Calculated properties

We ran r²SCAN+rVV10 on halite-structure MgO with 4 Al and 2 vacancies on the Mg sublattice per 16 formula units (lowest arrangement found, stress-free, space group C2/m) (remark: not checked against measurements) and found that its average bond length at the Al sites is 1.922 Å, its shortest Al–ligand distance is 1.793 Å, its effective number of nearest neighbors around Al is 5.5, its largest Al displacement magnitude u_max from ideal positions is 0.05 Å, its average bond length at the Mg sites is 2.066 Å and its shortest Mg–ligand distance is 1.943 Å.